an adlayer of Al(CH3) on the Al termination of Al3Ta(110) (cell cross-section 1.4 nm^2) was studied in rev-vdW-DF2, where its work function at an adsorbate density of 9.3 nm⁻² equals 4.43 eV, its mean atoms-in-molecules (Bader) net charge per adsorbate at 9.3 per square nanometre equals 0.03 e, its work function at an adsorbate density of 10.0 nm⁻² equals 4.12 eV, its mean atoms-in-molecules (Bader) net charge per adsorbate at 10.0 per square nanometre equals 0.00 e, its work function at an adsorbate density of 11.5 nm⁻² equals 4.12 eV and its mean atoms-in-molecules (Bader) net charge per adsorbate at 11.5 per square nanometre equals -0.03 e. Within ωB97M-V//PBE0-D3(BJ), gaseous Fe(CO)4(NH3) is found to have a multiplicity (2S + 1) of the ground state of 1. The reaction SiMe3(NEt2) → SiMe3* + NEt2* (SiMe3(NEt2) = (diethylamino)trimethylsilane) on bare Mo(110) (1.12 nm² cell) was studied in optB88-vdW//r2SCAN+rVV10 (remark: not checked against measurements), where its ΔE_rxn (separated reactants → adsorbed products) equals -2.20 eV. layer-doped Pca21 HfO2 (Al cation fraction 6.25%, adjacent cation planes parallel to the ab plane filled in succession, charge compensated by vacancies on 1.56% of the O sublattice) (stress-free Hf30Al2O63 supercell, uniform ferroelectric switching through the tetragonal phase) was studied in r²SCAN (remark: the same calculation in r2SCAN+rVV10 missed its lab check; the tetragonal structure is distorted; real films switch at far lower fields), where its forward-switching intrinsic Ec, from the steepest gradient of the energy–polarization path equals 15.1 MV/cm and its intrinsic coercive field from max. dE/dP along the path, backward switching equals 8.3 MV/cm. the elementary step SiH2F* + * → SiHF* + H* on W(110) was studied in optB88-vdW//rev-vdW-DF2 (remark: the same calculation in rev-vdW-DF2 missed its lab check), where its reaction barrier measured from the adsorbed reactant equals 0.05 eV. interstitial F in a stack of orthorhombic Hf0.5Zr0.5O2 between TiN(111) electrodes with 5.6 more O per nm² (2.1 Å from the outermost electrode layer at interface 2, areal density 6.3×10¹³ cm⁻²) was studied in GGA-PBEsol (remark: one site in one model; the oxide holds a little charge at the Fermi level; only its sign was checked against measurements), where its shift of the metal/oxide barrier for electrons (positive toward higher effective work function) equals 0.12 eV. One impact of a neutral 75 eV Ar atom on monolayer of MoS2 (incident along the normal, aimed at a point 0.1 Å from the middle of the widest gap between the top atoms, on a line that passes 1.73 Å from S at the top and 1.87 Å from S at the top, slab at 0 K, depths below the host's highest atom, negative above it) was studied in r2SCAN molecular dynamics (remark: one trajectory, not a mean), where its kinetic energy of the target slab 0.7 fs into the simulation equals 0.00 eV, its kinetic energy of the target slab 4.1 fs into the simulation equals 0.00 eV, its kinetic energy of the target slab 7.5 fs into the simulation equals 0.00 eV, its kinetic energy of the target slab 11 fs into the simulation equals 0.07 eV, its kinetic energy of the target slab 14.6 fs into the simulation equals 0.63 eV and its kinetic energy of the target slab 18.5 fs into the simulation equals 2.62 eV. Within CCSD(T)//PBE0-D3(BJ), the gas-phase reaction CoCp(CO)(OH2) → CoCp(OH2) + CO (remark: a ground state's spin is unsure; a large T1 diagnostic) is found to have an enthalpy of bond dissociation at 298 K of 137.7 kJ mol⁻¹.